GaS, sheet, two layers, turned 180°, S over a hollow by PBE+D3 -> electron affinity 3.84 eV
WSeTe, sheet by LDA (remark: doubtful) -> electron affinity 4.13 eV